gas-phase dissociative ionization e⁻ + Ge(tBu)Cl3 → GeCl3 + tBu⁺ + 2 e⁻ by ωB97M-V//ωB97X-D3(BJ) (remark: not checked against measurements) → thermochemical threshold at 0 K 9.73 eV
gas-phase dissociative electron attachment e⁻ + GaBr3(NCMe) → GaBr2(NCMe) + Br⁻, NCMe: acetonitrile by r2SCAN-D4//ωB97X-D3(BJ) (remark: not checked against measurements) → thermochemical threshold at 0 K 0.40 eV
the gas-phase dissociative electron attachment e⁻ + ReH → Re + H⁻ by PBE0-D3(BJ)//ωB97X-D3(BJ) (remark: not checked against measurements) → thermochemical threshold at 0 K 1.59 eV
gas-phase ion-pair formation e⁻ + IrCp(CO)(NCMe) → IrCp(NCMe)⁻ + CO⁺ + e⁻, NCMe: acetonitrile by B2GP-PLYP-D3(BJ)//ωB97X-D3(BJ) (remark: not checked against measurements; spin-contaminated) → thermochemical threshold at 0 K 16.36 eV